First-principles data

monoclinic AlB2N3 in Cm, monoclinic | LDA (remark: doubtful) | direction-averaged hole mass mh (harmonic mean) 1.082 m0
trigonal ordered Mg0.25Zn0.75O in P3m1, trigonal, -0.8% biaxial strain in the (0001) plane | PBEsol+D3 | direction-averaged hole mass mh (harmonic mean) 0.683 m0 | strain energy per atom 1.200 meV per atom | mean biaxial stress (tension positive) -1.892 GPa
KSn4P3O12 in R3c, +2.4% biaxial strain in the (0001) plane, other dimensions held | revTPSS (remark: doubtful: the cells may differ in a second way, such as a distortion that only some of them made, so their differences needn't come from the stated change) | direction-averaged hole mass mh (harmonic mean) 2.310 m0
cubic TiPbO3 in Pm-3m, cubic, on the lattice of PbZrO3 | TASK (remark: doubtful) | direction-averaged hole mass mh (harmonic mean) 1.759 m0
tetragonal GaYO3 in I4/mcm, tetragonal | PBE (remark: doubtful) | direction-averaged hole mass mh (harmonic mean) 0.890 m0
monoclinic MoSeS in C2/m, monoclinic, +2% biaxial strain in the (100) plane | GFN1-xTB (tight binding) (remark: doubtful: it relaxed to a cell whose proportions differ from the given one's by over 8%) | direction-averaged hole mass mh (harmonic mean) 1.281 m0 | strain energy per atom 7.825 meV per atom | mean biaxial stress (tension positive) 3.184 GPa
YLuTa2O8 in C2, +3% uniaxial strain along [010] | PBEsol | direction-averaged hole mass mh (harmonic mean) 1.855 m0 | strain energy per atom 6.155 meV per atom | uniaxial normal stress (compression negative) 5.642 GPa
monoclinic Sn5MgO6 in Cm, monoclinic | r2SCAN+D3(BJ) | direction-averaged hole mass mh (harmonic mean) 0.782 m0
tetragonal SnK2Cl6, +3% uniaxial strain along [001] | PBE (remark: doubtful) | direction-averaged hole mass mh (harmonic mean) 1.987 m0
TlAg3Se2 in C2/m, -2.4% biaxial strain in the (001) plane | PBE (remark: doubtful: the gap is so narrow that the bands may be inverted) | direction-averaged hole mass mh (harmonic mean) 0.315 m0
Al3InN4 in I4/mmm, -1.2% uniaxial strain along [001] | r2SCAN (remark: doubtful) | direction-averaged hole mass mh (harmonic mean) 0.475 m0
orthorhombic ordered Cs0.5Rb0.5Ag2I3 in Amm2, orthorhombic, -2.4% uniaxial strain along [010] | PBEsol | direction-averaged hole mass mh (harmonic mean) 0.645 m0 | strain energy per atom 0.741 meV per atom | uniaxial normal stress (compression negative) -0.255 GPa
cubic AlSb in F-43m, cubic | r2SCAN+SOC | direction-averaged hole mass mh (harmonic mean) 0.179 m0 [expt.: hole mass 0.4 m_e (zincblende, 300 K)]
ZrHf3O8 in P2/m | PBEsol | direction-averaged hole mass mh (harmonic mean) 1.944 m0
InSbCl3I3 in P3 | RPBE+D3 (remark: doubtful) | direction-averaged hole mass mh (harmonic mean) 3.603 m0
rhombohedral AlYO3 in R-3c, rhombohedral | PBEsol | direction-averaged hole mass mh (harmonic mean) 0.928 m0